When ε-tantalum nitride (space group P-62m) is calculated with r2SCAN meta-GGA, the crystal density is 14.25 g/cm^3, the E_coh per atom is 7.73 eV atom⁻¹ and the total density of states (TDOS) at E_F is 0.082 per eV per atom. Experiment gives TaN (P-62m) a density of 14.36 g/cm³ (hexagonal, theoretical (X-ray) density) and a cohesive energy of 7.8 eV per atom (hexagonal, atomization enthalpy at 298 K, thermochemical cycle).

When NaV4O5 (space group P1) is calculated with r2SCAN+U, the crystal density is 4.92 g/cm^3 and the energy relative to competing phases is 41 meV per atom.

When LiNiMnF6 (space group P4_2nm) is calculated with r2SCAN+U, the crystal density is 3.92 g/cm^3.

When Ni3Co3O8 (space group Pmm2) is calculated with r2SCAN+U, the crystal density is 5.62 g/cm^3 and the total density of states (TDOS) at E_F is 0.073 per eV per atom.

We ran r2SCAN+U on nickel(II) sulfate (space group Cmcm) and found that its crystal density is 4.00 g/cm^3. Measurements on it find a density of 4.01 g/cm³ (orthorhombic, 298 K).

We ran DFT (PBE) on Pr3InO (space group Pm-3m) and found that its crystal density is 7.19 g/cm^3, its energy relative to competing phases is -61 meV per atom and its total density of states (TDOS) at E_F is 0.47 per eV per atom.

We ran r2SCAN meta-GGA on pure-silica chabazite (SiO2) (space group R-3m) and found that its crystal density is 1.51 g/cm^3 and its E_coh per atom is 6.45 eV atom⁻¹. Experimentally, SiO2 (amorphous, fused quartz) has a density of 2200 kg/m³, or 2.2 g/cm³ (298 K). Experimentally, SiO2 (α-quartz, P3221) has a cohesive energy of 1859 kJ/mol (298 K, enthalpy of atomisation from thermochemical data).

We ran r2SCAN meta-GGA on LaCoIn5 (space group P4/mmm) and found that its crystal density is 7.77 g/cm^3, its energy relative to competing phases is 14 meV per atom, its E_coh per atom is 3.28 eV atom⁻¹ and its total density of states (TDOS) at E_F is 0.44 per eV per atom.

We ran r2SCAN meta-GGA on lithium orthotitanate (space group Cmcm) and found that its crystal density is 2.61 g/cm^3, its energy relative to competing phases is -5 meV per atom and its E_coh per atom is 5.07 eV atom⁻¹.

We ran r2SCAN+U on double perovskite YNMO and found that its crystal density is 5.93 g/cm^3 and its energy relative to competing phases is -33 meV per atom.

When HoIr2BeSi (space group I4mm) is calculated with DFT (PBE), the crystal density is 12.41 g/cm^3, the energy relative to competing phases is -22 meV per atom and the total density of states (TDOS) at E_F is 0.43 per eV per atom.

When BaLaF4 (space group P4/mmm) is calculated with r2SCAN meta-GGA, the crystal density is 5.25 g/cm^3, the E_coh per atom is 5.59 eV atom⁻¹ and the total density of states (TDOS) at E_F is 0.13 per eV per atom.